Computed values

compound & symmetry & system & functional & remark & result \\
\hline
HfSnS$_4$ & P2/m & - & rVV10 & - & V/N 23.3 Å³ per atom \\
Ba3Mn2O7 & Imm2 & - & PBEsol & - & magnetization M 0.50 Bohr magnetons per atom \\
TaMnPd$_6$ & P-6m2 & - & PBEsol & - & formation energy from the elements -0.37 eV atom⁻¹ \\
BeSiSb$_2$ & Amm2 & - & PBEsol & - & energy relative to the I-42d ordering 51.42 meV/atom \\
FrKNaAs & P-3m1 & - & HSE06 & - & theoretical bandgap 0.29 eV \\
Hf3TaSn2 & P-3m1 & - & PET-OMAD-S (machine-learned potential) & - & formation energy from the elements -0.28 eV atom⁻¹ \\
Nb$_2$MoO$_8$ & Cmm2 & at 7.5 GPa & evGW@r²SCAN & - & theoretical lowest direct bandgap 3.443 eV \\
La2W2C3 & C2/m & - & PET-OMat-S (machine-learned potential) & - & lowest ω$_{opt}$(Γ) (< 0 if imaginary) 97.13 1/cm \\
Mn$_4$Pd$_8$MgZnBi$_2$ & C2/m & - & r²SCAN & - & magnetization M 1.14 Bohr magnetons per atom \\
CuPtAgAl & F-43m & - & PET-OMat-S (machine-learned potential) & - & formation energy from the elements -0.18 eV atom⁻¹ \\
Si$_7$GeSn$_6$ & Imm2 & - & GAM & - & formation energy from the elements 0.19 eV atom⁻¹ \\
NbCu$_3$ & Pm-3m & on the lattice of NbRu3 & MACE-MPA-0 (machine-learned potential) & - & bulk modulus B 106 GPa \\
Ag$_2$CoAu$_9$ & C2/m & - & MACE-MPA-0 (machine-learned potential) & - & lowest ω$_{opt}$(Γ) (< 0 if imaginary) 39.81 1/cm \\
Sr$_3$NiNb$_2$O$_9$ & P-3m1 & - & PBEsol & doubtful & directionally averaged hole effective mass (harmonic mean) 1.137 mₑ \\
SnGe & C2/m & -1.2% biaxial strain in the (010) plane & r²SCAN & - & lattice constant a 6.140 Å; cell length b 5.637 Å; unit-cell edge length c 6.102 Å; density 6.990 g/cm3; average nearest-neighbour interatomic distance 2.713 Å; minimum first-shell distance around Ge 2.570 Å \\
LaY$_2$ScP$_4$ & Imma & - & r²SCAN & - & V/N 23.3 Å³ per atom \\